First-principles data

crystal	symmetry	method	result	expt.
Sn3N4	I-43d	PBEsol	shear modulus (Hill average) 40.09 GPa; Young's modulus (Hill average) 102.4 GPa; elastic constant C11 97.98 GPa; elastic constant C12 65.99 GPa; elastic constant C44 72.85 GPa; Poisson's ratio (Hill average) 0.277	Sn3N4 (γ, spinel, Fd-3m): shear modulus 64 GPa (nanoindentation)
SiGe7	P-43m	PBEsol	shear modulus (Hill average) 50.09 GPa; Young's modulus (Hill average) 121.9 GPa; energy of mixing from Si and Ge in the Fd-3m structure 8.166 meV/atom; Poisson's ratio (Hill average) 0.217; Vickers hardness (empirical estimate) 7.563 GPa; longitudinal speed of sound in a polycrystal 5.302 km/s	-